## NiAl5 [C2/m]
rSCAN results
DOS within ~0.2 eV of E_F: 0.363 states/eV per atom

## iridium monosilicide [P63mc, #186]
r2SCAN results
DOS within ~0.2 eV of E_F: 0.487 states/eV per atom
avg. Fermi velocity v_F: 6.199 10⁵ m/s

## SnIn2Te4, 2D sheet
PBEsol results
DOS within ~0.2 eV of E_F: 0.260 states/eV per atom

## Al2Cu [I4/mmm, #139], under 3 GPa
PBE results
DOS within ~0.2 eV of E_F: 0.363 states/eV per atom

## moncheite (platinum ditelluride)
LDA (VWN) results
DOS within ~0.2 eV of E_F: 0.410 states/eV per atom
avg. Fermi velocity v_F: 5.804 10⁵ m/s

## BaZrAu4Al4 [P4mm, #99], under 8 GPa
optB88-vdW results
DOS within ~0.2 eV of E_F: 0.507 states/eV per atom

## HfTi2Cr2N5 [R3m]
r2SCAN results
remark: doubtful
DOS within ~0.2 eV of E_F: 0.315 states/eV per atom
spin polarization around the Fermi energy: -24.95 %
largest on-site spin moment: 2.593 μB

## PtCo3Si4 [P4mm, #99]
PBEsol results
DOS within ~0.2 eV of E_F: 0.825 states/eV per atom
spin polarization around the Fermi energy: -47.76 %
largest on-site spin moment: 0.609 μB

## NiAs-type platinum monobismuthide [P63/mmc, #194]
LDA results
DOS within ~0.2 eV of E_F: 0.465 states/eV per atom
avg. Fermi velocity v_F: 8.865 10⁵ m/s

## Ti2CoCu [P4/mmm, #123]
PBE results
DOS within ~0.2 eV of E_F: 1.156 states/eV per atom
avg. Fermi velocity v_F: 2.744 10⁵ m/s

## NiMoP2 [P63/mmc], +2.4% uniaxial strain along [0001], other dimensions held
LDA results
DOS within ~0.2 eV of E_F: 0.298 states/eV per atom
E_strained − E_unstrained: 8.534 meV/atom
axial stress under uniaxial loading (tensile positive): 8.575 GPa

## CoNiCu [C2, #5], -4.5% (010) biaxial strain
AM05 results
DOS within ~0.2 eV of E_F: 1.143 states/eV per atom
spin polarization around the Fermi energy: -71.80 %
largest on-site spin moment: 1.509 μB
E_strained − E_unstrained: 60.72 meV/atom
avg. in-plane stress (+ = tension): -20.23 GPa